DFT results

formula, theory, remark, 0 K thermochemical limit for the reaction [eV]
the gas-phase dissociative electron attachment e⁻ + SiMe2Br2 → SiMe2Br + Br⁻, B2GP-PLYP-D3(BJ)//ωB97X-D3(BJ), not checked against measurements, 0.87